DFT results

With transition-state theory on ωB97M-V//r2SCAN+rVV10, we obtain for the reaction O-H* + HfCp(NMe2)3 → O-Hf(C5H5)(NMe2)2* + HNMe2 (HfCp(NMe2)3 = (cyclopentadienyl)tris(dimethylamido)hafnium) at a full inhibitor layer of trimethoxy(propyl)silane (bound by Si(nPr)(OMe)3 + H* → SiC5H13O2* + CH4O; 2.8 per nm²), less one molecule per cell, on amorphous SiO2 surface bearing 4.1 OH groups per nm² (1.45 nm² cell, gas at 10 Pa) (remark: not checked against measurements; from a constrained structure, not a true saddle; one patch of a glass that a learned potential made; the slab has a lower form; the top may be a constrained point on the way into the layer; with estimated vibrations) an Arrhenius activation energy of the reaction from the adsorbed state at 250 °C of 1.00 eV, a log10 k_fwd (k_fwd in s⁻¹, adsorbed reactant) at 250 °C of 0.6 and a base-10 logarithm of the reactive sticking coefficient, 250 °C of -9.5.
Calculations on the reaction EtOH → OEt* + H* (by O-H scission, opening one of the surface's Si-N bonds; EtOH = ethanol) on amorphous Si3N4 with 4.3 NH2 and 4.3 NH per 100 Å² of surface (1.16 nm² cell, gas at 10 Pa) with transition-state theory on ωB97M-V//r2SCAN+rVV10 (remark: r2SCAN+rVV10 missed its lab check on sticking probabilities; its edge-sharing tetrahedra may be unusually reactive; one patch of a glass that a learned potential made; the slab has a lower form) yield an Arrhenius activation energy of the reaction from the adsorbed state at 250 °C of 1.31 eV, a log10 k_fwd (k_fwd in s⁻¹, adsorbed reactant) at 250 °C of -0.8, a log10 kr (reverse reaction, kr in s⁻¹) at 250 °C of -2.0 and a log10 of the forward rate per site in s⁻¹ at 250 °C, ignoring the reverse reaction of -5.8.
With transition-state theory on HSE06-D3(BJ)//r2SCAN+rVV10, we obtain for the reaction GeH4 → GeH3* + H* on clean Si0.5Ge0.5(100)-p(2×2) with buckled dimers (1.22 nm² cell, gas at 10 Pa) (remark: r2SCAN+rVV10 missed its lab check on sticking probabilities; a lower path may exist; one random arrangement of the alloy) an Arrhenius activation energy of the reaction from the adsorbed state at 250 °C of 0.49 eV, a log10 k_fwd (k_fwd in s⁻¹, adsorbed reactant) at 250 °C of 7.6, a log10 kr (reverse reaction, kr in s⁻¹) at 250 °C of -4.2 and a log10 of the forward rate per site in s⁻¹ at 250 °C, ignoring the reverse reaction of 2.1.
With transition-state theory on optB88-vdW//r2SCAN+rVV10, we obtain for the reaction [C5H6O2]H* + Hf(NMe2)4 → [C5H6O2]Hf(NMe2)3* + HNMe2 (Hf(NMe2)4 = tetrakis(dimethylamido)hafnium) at a full inhibitor layer of acetylacetone (enol) (bound by Hacac → C5H7O2* + ½ H2; 2.5 per nm²), less one molecule per cell, on bare Ru(0001) (1.57 nm² cell, gas at 10 Pa) (remark: not checked against measurements; a higher saddle may lie on the way; an unconfirmed saddle; with estimated vibrations) an Arrhenius activation energy of the reaction from the adsorbed state at 250 °C of 0.05 eV, a log10 k_fwd (k_fwd in s⁻¹, adsorbed reactant) at 250 °C of 8.2, a log10 kr (reverse reaction, kr in s⁻¹) at 250 °C of 3.5 and a base-10 logarithm of the reactive sticking coefficient, 250 °C of -1.4.
Calculations on the reaction Mo(C6H6)2 → C12H11Mo* + H* (by C-H scission) at a full inhibitor layer of butanethiol (bound by BuSH → C4H9S* + ½ H2; 5.9 per nm²) on bare Mo(110) (1.54 nm² cell, gas at 10 Pa) with transition-state theory on optB88-vdW//r2SCAN+rVV10 (remark: not checked against measurements; from a constrained structure, not a true saddle; the inhibitors move aside, over an unknown barrier; with estimated vibrations) yield an Arrhenius activation energy of the reaction from the adsorbed state at 250 °C of 6.70 eV and a log10 k_fwd (k_fwd in s⁻¹, adsorbed reactant) at 250 °C of -52.8.
With transition-state theory on rev-vdW-DF2//r2SCAN+rVV10, we obtain for the reaction Hf(OtBu)4 → C16H35HfO4* + H* (by C-H scission; Hf(OtBu)4 = tetrakis(tert-butoxo)hafnium) at a full inhibitor layer of bis(dimethylamino)dimethylsilane (bound by SiMe2(NMe2)2 → SiC4H12N* + C2H6N*; 1.3 per nm²) on bare W(110) (1.48 nm² cell, gas at 10 Pa) (remark: not checked against measurements; the inhibitors move aside, over an unknown barrier; with estimated vibrations) an Arrhenius activation energy of the reaction from the adsorbed state at 250 °C of 1.41 eV, a log10 k_fwd (k_fwd in s⁻¹, adsorbed reactant) at 250 °C of -3.8, a log10 kr (reverse reaction, kr in s⁻¹) at 250 °C of 6.6 and a base-10 logarithm of the reactive sticking coefficient, 250 °C of -18.4.
Calculations on the reaction O-H* + MoCl5 → O-MoCl4* + HCl at a full inhibitor layer of butylsilane (bound by SiH3(nBu) + H* → SiC4H11* + H2; 2.7 per nm²), less one molecule per cell, on amorphous Al2O3 with 7.2 OH per nm² (1.11 nm² cell, gas at 10 Pa) with transition-state theory on r2SCAN+rVV10 (remark: not checked against measurements; one patch of a glass that a learned potential made; the slab has a lower form; with estimated vibrations) yield an Arrhenius activation energy of the reaction from the adsorbed state at 400 °C of 0.93 eV, a log10 of the frequency factor for reaction of the adsorbed molecule in s⁻¹ at 400 °C of 13.2, a log10 k_fwd (k_fwd in s⁻¹, adsorbed reactant) at 400 °C of 6.2, a log10 kr (reverse reaction, kr in s⁻¹) at 400 °C of 11.2 and a base-10 logarithm of the reactive sticking coefficient, 400 °C of -2.9.
Calculations on the reaction Ru(EtCp)(dmpd) → C14H19Ru* + H* (by C-H scission; Ru(EtCp)(dmpd) = (2,4-dimethylpentadienyl)(ethylcyclopentadienyl)ruthenium) on Cu(111) (clean surface) (0.88 nm² cell, gas at 10 Pa) with transition-state theory on rev-vdW-DF2//r2SCAN+rVV10 (remark: this method missed its lab check on sticking probabilities; crowded by its periodic images) yield an Arrhenius activation energy of the reaction from the adsorbed state at 250 °C of 1.08 eV, a log10 k_fwd (k_fwd in s⁻¹, adsorbed reactant) at 250 °C of 2.2, a log10 kr (reverse reaction, kr in s⁻¹) at 250 °C of 5.9 and a base-10 logarithm of the reactive sticking coefficient, 250 °C of -7.0.
With transition-state theory on r2SCAN+rVV10, we obtain for the reaction O-H* + Hf(NMe2)4 → O-Hf(NMe2)3* + HNMe2 (Hf(NMe2)4 = tetrakis(dimethylamido)hafnium) at a full inhibitor layer of ethanol (bound by EtOH + OH* → C2H5O* + H2O; 5.9 per nm²), less one molecule per cell, on amorphous HfO2 surface bearing 6.7 OH groups per nm² (1.19 nm² cell, gas at 10 Pa) (remark: not checked against measurements; an unconfirmed saddle; one patch of a glass that a learned potential made; with estimated vibrations) an Arrhenius activation energy of the reaction from the adsorbed state at 250 °C of 0.89 eV, a log10 of the frequency factor for reaction of the adsorbed molecule in s⁻¹ at 250 °C of 9.9, a log10 k_fwd (k_fwd in s⁻¹, adsorbed reactant) at 250 °C of 1.3, a log10 kr (reverse reaction, kr in s⁻¹) at 250 °C of 12.2 and a base-10 logarithm of the reactive sticking coefficient, 250 °C of -10.8.
Calculations on the reaction O-H* + MoCl5 → O-MoCl4* + HCl at a full inhibitor layer of bis(dimethylamino)dimethylsilane (bound by SiMe2(NMe2)2 + H* → SiC4H12N* + C2H7N; 3.1 per nm²), less one molecule per cell, on amorphous Ta2O5 surface bearing 4.7 OH groups per nm² (1.27 nm² cell, gas at 10 Pa) with transition-state theory on optB88-vdW//r2SCAN+rVV10 (remark: not checked against measurements; an unconfirmed saddle; one patch of a glass that a learned potential made; other bonds change too; the adsorbed precursor is ionized, so this holds only at about one per cell; the slab has a lower form; with estimated vibrations) yield an Arrhenius activation energy of the reaction from the adsorbed state at 400 °C of 0.19 eV and a log10 k_fwd (k_fwd in s⁻¹, adsorbed reactant) at 400 °C of 10.0.
With transition-state theory on r2SCAN+rVV10, we obtain for the reaction [C6H13S]* + MoCl5 → Cl* + [C6H13S]MoCl4 at a full inhibitor layer of hexanethiol (bound by HexSH → C6H13S* + ½ H2; 5.6 per nm²) on pristine (100) surface of TiN (1.78 nm² cell, gas at 10 Pa) (remark: not checked against measurements; a higher saddle may lie on the way; from a constrained structure, not a true saddle; the adsorbed precursor is ionized, so this holds only at about one per cell; with estimated vibrations) an Arrhenius activation energy of the reaction from the adsorbed state at 400 °C of 2.14 eV, a log10 of the frequency factor for reaction of the adsorbed molecule in s⁻¹ at 400 °C of 11.3 and a log10 k_fwd (k_fwd in s⁻¹, adsorbed reactant) at 400 °C of -4.7.
Calculations on the reaction O-H* + Ru(EtCp)2 → O-Ru(EtCp)* + EtCpH (Ru(EtCp)2 = bis(ethylcyclopentadienyl)ruthenium) at a full inhibitor layer of acetic acid (bound by AcOH + OH* → C2H3O2* + H2O; 3.4 per nm²), less one molecule per cell, on amorphous WO3 with 4.1 OH per nm² (a model of tungsten's native oxide) (1.46 nm² cell, gas at 10 Pa) with transition-state theory on r2SCAN+rVV10 (remark: not checked against measurements; from a constrained structure, not a true saddle; its electronic state is in doubt; one patch of a glass that a learned potential made; with estimated vibrations) yield an Arrhenius activation energy of the reaction from the adsorbed state at 250 °C of 1.39 eV, a log10 of the frequency factor for reaction of the adsorbed molecule in s⁻¹ at 250 °C of 13.2 and a log10 k_fwd (k_fwd in s⁻¹, adsorbed reactant) at 250 °C of -0.2.
With transition-state theory on r2SCAN+rVV10, we obtain for the reaction O-H* + MoCl5 → O-MoCl4* + HCl at a full inhibitor layer of butylphosphonic acid (bound by BuPO3H2 + OH* → PC4H10O3* + H2O; 5.6 per nm²), less one molecule per cell, on model native oxide of Cu: Cu2O(100), bridging OH coverage 5.6 per nm² (1.43 nm² cell, gas at 10 Pa) (remark: not checked against measurements; a higher saddle may lie on the way; a surface atom is drawn up, over an unknown barrier; an unconfirmed saddle; its electronic state is in doubt; the adsorbed precursor is ionized, so this holds only at about one per cell; the reference layer relaxed to a lower form; with estimated vibrations) an Arrhenius activation energy of the reaction from the adsorbed state at 400 °C of 1.12 eV, a log10 of the frequency factor for reaction of the adsorbed molecule in s⁻¹ at 400 °C of 11.3 and a log10 k_fwd (k_fwd in s⁻¹, adsorbed reactant) at 400 °C of 3.0.
With transition-state theory on r2SCAN+rVV10, we obtain for the reaction Ru(tmm)(CO)3 → Ru(tmm)(CO)2* + CO (Ru(tmm)(CO)3 = tricarbonyl(trimethylenemethane)ruthenium) at a full inhibitor layer of (dimethylamino)trimethylsilane (bound by SiMe3(NMe2) + H* → SiC3H9* + C2H7N; 2.5 per nm²), less one molecule per cell, on amorphous Si2N2O functionalized with NH2 at 1.7/nm², OH at 3.4/nm² and NH at 3.4/nm² (1.18 nm² cell, gas at 10 Pa) (remark: not checked against measurements; its edge-sharing tetrahedra may be unusually reactive; one patch of a glass that a learned potential made; the slab has a lower form; with estimated vibrations) an Arrhenius activation energy of the reaction from the adsorbed state at 250 °C of 1.89 eV, a log10 of the frequency factor for reaction of the adsorbed molecule in s⁻¹ at 250 °C of 13.7, a log10 k_fwd (k_fwd in s⁻¹, adsorbed reactant) at 250 °C of -4.5, a log10 kr (reverse reaction, kr in s⁻¹) at 250 °C of 7.2, an Arrhenius activation energy for product desorption into the gas phase at 250 °C of 0.26 eV and a log10 of the product desorption prefactor in s⁻¹ (250 °C) of 13.4.
With transition-state theory on HSE06-D3(BJ)//r2SCAN+rVV10, we obtain for the reaction N-H* + MoOCl4 → N-MoOCl3* + HCl on AlN(0001) with 3/4 ML NH2 and 1/4 ML NH3 on the top-layer Al atoms (1.00 nm² cell, gas at 10 Pa) (remark: r2SCAN+rVV10 missed its lab check on sticking probabilities; an electron probably moves on adsorption; its electronic state is in doubt; other bonds change too; the adsorbed molecule is an ion; the polar slab has an unscreened field) an Arrhenius activation energy of the reaction from the adsorbed state at 250 °C of 0.57 eV and a log10 k_fwd (k_fwd in s⁻¹, adsorbed reactant) at 250 °C of 6.1.